DFT results

r²SCAN run on Ta4VRu3 (space group Pmmm) finished: average interband contribution to Im(ε) in the 800–2500 nm range = 43
r²SCAN run on BaRh2P2 (space group C2/c) finished: average interband contribution to Im(ε) in the 800–2500 nm range = 27
r²SCAN run on HoAu2 (space group I4/mmm) finished: average interband contribution to Im(ε) in the 800–2500 nm range = 11
r²SCAN run on Zr4NS (space group I41md) finished: average interband contribution to Im(ε) in the 800–2500 nm range = 26
r²SCAN run on Ca7Mg6Si14 (space group P6/mmm) finished: average interband contribution to Im(ε) in the 800–2500 nm range = 8.8
r²SCAN run on V4Rh5In (space group P4/mmm) finished: average interband contribution to Im(ε) in the 800–2500 nm range = 50
r²SCAN run on Nb2Ir2Au (space group P4/mbm) finished: average interband contribution to Im(ε) in the 800–2500 nm range = 37
r²SCAN run on YZr2InN (space group P4/mmm) finished: average interband contribution to Im(ε) in the 800–2500 nm range = 19
r²SCAN run on TiIrCuZn (space group I-4m2) finished: average interband contribution to Im(ε) in the 800–2500 nm range = 37
r²SCAN run on RuCuAl2 (space group Cmme) finished: average interband contribution to Im(ε) in the 800–2500 nm range = 22
r²SCAN run on Na2AuSn3 (space group P63/mmc) finished: average interband contribution to Im(ε) in the 800–2500 nm range = 14
r²SCAN run on BaPtAuAs2 (space group P4/nmm) finished: average interband contribution to Im(ε) in the 800–2500 nm range = 27
r²SCAN run on LaNbRu2 (space group P4/mmm) finished: average interband contribution to Im(ε) in the 800–2500 nm range = 40
r²SCAN run on Ni4Al3Ge (space group R3) finished: average interband contribution to Im(ε) in the 800–2500 nm range = 22
r²SCAN run on VCr2Mn (space group Immm) finished: average interband contribution to Im(ε) in the 800–2500 nm range = 25
r²SCAN run on SrGa2Ge2 (space group Pnma) finished: average interband contribution to Im(ε) in the 800–2500 nm range = 10